Computed values

1. PbSnS2 (R-3m), (21-34) surface: DFT (r2SCAN) surface energy σ 0.22 J/m^2
2. Zr5Cu4 (I4/mmm, no. 139), (109) surface: DFT (r2SCAN) surface energy σ 1.70 J/m^2
3. MgCo2S4 (Fd-3m), (311) surface, no spin: DFT (r2SCAN) surface energy σ 0.95 J/m^2
4. CaPb2SnTe4 (R-3m, no. 166), (01-15) surface: DFT (r2SCAN) surface energy σ 0.26 J/m^2
5. Mg2BiN (P63/mmc), (10-12) surface: DFT (r2SCAN) (remark: perhaps lowered by a distortion) surface energy σ 0.80 J/m^2
6. MgCd3Te4 (Amm2, no. 38), (010) surface: r²SCAN+rVV10 surface energy σ 0.47 J/m^2
7. MgZn7Te8 (F-43m, no. 216), (331) surface: r²SCAN+rVV10 surface energy σ 0.55 J/m^2
8. PtBe2 (I4/mmm), (110) surface: DFT (r2SCAN) surface energy σ 1.42 J/m^2
9. Cr23C6-type Fe23B6, (111) surface: DFT (r2SCAN) surface energy σ 2.40 J/m^2
10. TlScO3 (R3c, no. 161), (10-14) surface: DFT (r2SCAN) (remark: may be polar) surface energy σ 1.36 J/m^2
11. Ta10Ga5GeC2 (Pmma, no. 51), (101) surface: DFT (r2SCAN) surface energy σ 2.41 J/m^2
12. FeNi2Pt (P4/mmm), (110) surface: DFT (r2SCAN) surface energy σ 2.40 J/m^2
13. Ca3PbTe4 (Pm-3m, no. 221), (210) surface: r²SCAN+rVV10 surface energy σ 0.60 J/m^2
14. Li13Cr3Mn2Si10HF10 (P4mm, no. 99), (001) surface: DFT (r2SCAN) surface energy σ 0.28 J/m^2
15. Zr2N (P4_2/mnm, no. 136), (221) surface: DFT (PBEsol) surface energy σ 2.33 J/m^2
16. LuZrHgIn5 (P4/mmm, no. 123), (113) surface: DFT (r2SCAN) surface energy σ 0.76 J/m^2